Simulation summary

Crystal, Case, Method, Remark, Zero-point correction to the barrier [eV], Rate prefactor (300 °C) [s⁻¹]
N diffusing outward at the Mo(111) surface, "nitrogen overlayer of 9.7 atoms/nm² (5 per cell), most loosely bound atom migrating from its most stable interstitial site in the top 2.15 Å to its most stable adsorption site, others left adsorbed", rev-vdW-DF2, "not checked against measurements; the layer reconstructs the surface, and other reconstructions may be lower; metastable, as a structure with one of the layer's atoms under the surface lies lower; a whole plane shifted sideways, so it may depend on the slab's size; rough, as the saddle is mainly a motion of other atoms; the saddle leads to a state with another adatom moved", -0.03, 8.3e+12